First-principles data

PBEsol gives Li2BiIO6 (space group Fm-3m) (remark: without LO-TO splitting) a highest zone-center phonon frequency of 719 cm⁻¹.
r2SCAN+D3(BJ) gives Lu₃AgGa₂ (space group No. 123) a formation energy of -0.5 eV per atom.
HSE06 gives InGa₅As₆ (space group No. 157) (remark: without LO-TO splitting) a highest zone-center phonon frequency of 272 cm⁻¹.
revM11 gives MnZn₃Te₄ (space group No. 111) ((110) in-plane biaxial strain of -1.6%) a largest spin moment on one atom of 4.525 μB.
SevenNet-0 (machine-learned potential) predicts that RbLaPbF₆ (space group No. 143) has a volume of 17 Å³ per atom.
r2SCAN gives Na2CdSnS4 (space group I-4) (+3.38% shear strain between [110] and [001]) a calculated smallest direct gap of 2.426 eV.
PET-OMat-S (machine-learned potential) predicts that ScNiF₆ (space group No. 148) has a lowest optical phonon at the zone centre (negative if imaginary) of 100.0 cm⁻¹.
mBEEF gives Mg₂SeTe (space group No. 160) a calculated band gap of 2.8 eV.